Computed values

Q: What does HSEsol give for a neutral Zr-on-Hf antisite (next to 1 C and 5 N) in HfZrCN (P4mm) (48-atom cell)?
A: The density of electronic states g(E) within roughly 0.4 eV on either side of the Fermi level is 0.196 states/eV per atom.

Q: What does rVV10 give for Ba at the Ca position (BaCa) in CaPd₂Sb (No. 62) (1 out of 8)?
A: The density of electronic states g(E) within roughly 0.4 eV on either side of the Fermi level is 0.337 states/eV per atom.